one HF molecule on free-standing monolayer h-BN with a triangular nine-atom hole (six B and three N) whose 9 rim atoms each carry one H, in its physisorption well on the way in by r2SCAN+rVV10 → largest displacement of an atom of the sheet 0.39 Å, net spin moment 0.00 μB
one CH₄ molecule on a suspended pristine bilayer of hexagonal SiO₂, in its well within the opening by r2SCAN+rVV10 → largest displacement of an atom of the sheet 0.10 Å, net spin moment 0.00 μB